We ran r²SCAN on HSE06 geometries on a defect pair of a hafnium substitutional on aluminum and a calcium substitutional on aluminum in w-aluminum nitride (charge +1, spin 1/2, about C1 symmetry, nucleus: Ca with 5 N at 2.16 to 2.76 Å, part of the defect, 2.19 Å from the atom with the most spin) (remark: the sign means little, as η is near 1) and found that its CQ(⁴³Ca) is 2.73 MHz.
When Ca on Al's site next to N on O's site in α-Al2O3 (R-3c) (charge +1, spin 1/2, about C1 symmetry, nucleus: Ca with 5 O at 2.09 to 2.50 Å and 1 N at 2.40 Å, part of the defect, 2.4 Å from the atom with the most spin) is calculated with r²SCAN on HSE06 geometries (remark: this charge is never the stable one), the CQ(⁴³Ca) is -5.92 MHz and the ∫(ρ↑ − ρ↓) dV over the atom's Voronoi cell is -0.001 electrons.